First-principles data

formula & space group & case & method & net spin moment of the cell [μB] & largest spin moment on one atom [μB] \\
\hline
3R-molybdenum(IV) sulfide & R3m & Mo$_\text{S}^{×}$ (site 2 of 2), under -1% of biaxial strain in the (0001) plane, 36-atom cell & rev-vdW-DF2 & 2 & 1.472 \\